| Formula | Symmetry | Method | Formation energy [eV atom⁻¹] |
|---|---|---|---|
| SrPb3OSe3 | P4/mmm | r²SCAN+rVV10 | -1.01 |
| Sr2Co2ScN3 | Cmc21 | r2SCAN | -0.92 |
| NbFeNiAs | P21/m | r²SCAN+rVV10 | -0.41 |
| CuZr2O5 | P-1 | r2SCAN | -2.94 |
| AgNbF6 | Fm-3m | r2SCAN | -2.84 |
| CaTiVCoCu | R-3m | r2SCAN | -0.09 |
| MnFe2CoB4 | Pm | r2SCAN | -0.29 |
| ZrSnO3 | Pca21 | r²SCAN+rVV10 | -2.80 |